* WMoSi$_{4}$, thin film exposing the (100) face, about 8 Å thick ({001} on the underlying tetragonal axes), with Al for the outermost Si: WC workfunction 3.24 eV
* PdNb$_{2}$S$_{6}$, two-dimensional (2D) nanosheet: LDA workfunction 5.82 eV
* r-TiAl$_{2}$, (001) face, 6.0 Å film: PBE workfunction 4.04 eV
* AlCu (space group R$\bar{3}$m, rhombohedral), (10$\bar{1}$0) face, 5.6 Å film: revPBE workfunction 4.11 eV
* CaGa (space group Cmcm), (100) surface, 3.9 Å film: PBEsol workfunction 2.37 eV
* VOBr, sheet: rev-vdW-DF2 workfunction 5.12 eV
* TiSi$_{2}$ (titanium disilicide), thin film exposing the (001) face, about 11 Å thick, with Hf for the outermost Ti: PBE workfunction 3.52 eV
* Pt$_{2}$SiGe (space group Pmc2$_{1}$, orthorhombic), (010) face, 18.3 Å film: PBE workfunction 4.59 eV
* Au$_{2}$Ag (space group P$\bar{3}$m1, trigonal), (0001) face, 21.1 Å film: PBEsol+D3(BJ) workfunction 5.12 eV
* ScAuSi (space group P-6m2), (11-20) surface, 6.3 Å film: r2SCAN workfunction 4.44 eV
* TiNbSi$_{4}$ (space group Amm2, orthorhombic), (010) face, 5.3 Å film: PBEsol workfunction 4.60 eV
* TiSSe, neutral S vacancy in a sheet, 36-atom cell: r2SCAN (remark: doubtful) workfunction 5.29 eV
* ε-iron monosilicide (space group P2$_{1}$3, cubic), (001) face, 4.4 Å film: optB86b-vdW (remark: doubtful) workfunction 4.83 eV
* PdAuSn$_{8}$, thin film exposing the (010) face, about 12 Å thick (on the ordered crystal's own axes), with Bi for the outermost Sn: PBE workfunction 3.92 eV
* MnPSe$_{3}$ (manganese phosphorus triselenide) (space group R$\bar{3}$, rhombohedral), two-dimensional (2D) nanosheet, 1 layer: LDA (remark: not the ground state) workfunction 4.96 eV
* TaP$_{4}$ (space group C2/c, monoclinic), (001) face, 11.1 Å film: PBEsol workfunction 4.90 eV
* Heusler TiFe2Sn (space group Fm-3m), (110) surface, 6.3 Å film: PBEsol (remark: doubtful) workfunction 4.48 eV
* Sb$_{4}$S$_{3}$SeTe$_{2}$, substitutional Pb impurity at the Sb site (site 3 of 4) in a sheet, 1 in 16: PBEsol (remark: doubtful) workfunction 5.29 eV
* HfZrS$_{2}$Te$_{2}$ (space group Pm, monoclinic), two-dimensional (2D) nanosheet, 2 layers: r2SCAN workfunction 4.72 eV
* WMoTe4 (space group Pmn21), sheet, 2 layers: PBE+D3(BJ) workfunction 4.43 eV
* VSnS$_{4}$ (space group P2/m, monoclinic), two-dimensional (2D) nanosheet, 3 layers: PBE+D3(BJ) workfunction 5.99 eV
* WMo$_{3}$ (space group Immm, orthorhombic), (010) face, 4.4 Å film: r2SCAN workfunction 4.46 eV
* VOCl (vanadium(III) oxychloride) (space group Pmmn, orthorhombic), two-dimensional (2D) nanosheet, 2 layers: LDA workfunction 5.39 eV
* ScP (scandium phosphide) (space group P6$_{3}$/mmc, hexagonal), (11$\bar{2}$0) face, 7.4 Å film: PBE workfunction 3.92 eV